At the DFT-HSE06 level, W on Ga's site in β-Ga2O3 (C2/m) (octahedral Ga site, charge +3) shows a W self-force constant along the softest principal axis of 36.3 eV/Å², an on-site force constant of W along the intermediate principal axis of 39.3 eV/Å² and a maximum principal value of the onsite force-constant tensor Φii of the tungsten atom of 45.6 eV/Å².
According to ωB97X-D3(BJ), the transition state of the gas-phase oxidative addition Ru(cymene) + H2O → RuH(cymene)(OH) (triplet path; cymene: p-cymene) has a magnitude of the imaginary vibrational frequency of 1227 cm⁻¹, a Hirshfeld partial charge summed over the first reactant's atoms of 0.17 e and a sum of atomic spin populations over the first reactant of 1.73.
According to PW6B95-D3(BJ)//ωB97X-D3(BJ), the product complex of the gas-phase reaction Hf(CH3O)(MeCp)2(CH3) + Si(NH2)4 → Hf(NHSi(NH2)3)(CH3O)(MeCp)(CH3) + MeCpH (singlet; second reactant: a molecular model of an amino group; surface modeled: silicon nitride; MeCpH: 1-methylcyclopentadiene) (remark: not checked against measurements) has a relative enthalpy ΔH at 298 K (isolated reactants taken as zero) of 11.0 kJ mol⁻¹.
At the r²SCAN+rVV10//rev-vdW-DF2 level, the elementary step AlH(CH3)* → AlH* + CH3* on θ-CuAl2(001) with Al termination (remark: the same calculation in rev-vdW-DF2 missed its lab check) shows an Ea from the adsorbed reactant of 0.46 eV.
At the LAK ΔSCF on r²SCAN geometries level, an O atom (bonded to 1 Nb at 1.80 Å and 1 Ti at 1.97 Å with an angle of 122°; bonded to the added Nb; 1.9 Å into the monoclinic HfO2(010) from the electrode's outer plane) at Nb on Hf's site (2.9 Å into the monoclinic HfO2(010) from the electrode's outer plane) in a stack of O-enriched TiN(001)/monoclinic HfO2(010)/TiN(001) heterostructure (O excess of 3.7 nm⁻²) (remark: atoms' shifts narrowly missed their lab check; one small model of the interface) shows a ΔBE (O 1s, same atom, with defect minus without) of 0.49 eV.
At the r²SCAN+rVV10 level, an S atom (bonded to 2 C, and to Ru and Al of the surface) of intact adsorbed thiophene on bare (110) face of RuAl (adsorbed at a surface density of 1.00 × 10¹⁴ per cm²) (remark: at best metastable, as a reacted form is lower) shows a shortest S-C bond distance of 1.87 Å, a maximum bond distance r_max(S–C) of 1.93 Å, an adsorbate–surface S–Ru bond length of 2.34 Å, an adsorbate–surface S–Al bond length of 2.45 Å and a height along the surface normal, measured from the adsorbate-free slab's topmost heavy atom of 2.0 Å.
According to DFT-r2SCAN, Si-site Cu impurity at the basal 30° Shockley partial dislocation with C core in SiC (P6_3mc) (4H polytype, Burgers vector 1/3⟨1-100⟩, line along ⟨11-20⟩, glide plane (0001), core structure: glide set, with its core atoms paired along the line, one defect per 12.3 Å of line) (remark: this method missed its lab check in Si) has a defect–dislocation interaction energy at defect charge q = -1, with attraction counted as positive of 1.79 eV and a defect–dislocation interaction energy at defect charge q = 0, with attraction counted as positive of 1.67 eV.
At the rev-vdW-DF2 level, CH3CH(CH3)NC(CH3)NC(CH3)CH3* on Co/Si-terminated CoSi(100) shows a r(C–H) within the adsorbate of 1.14 Å.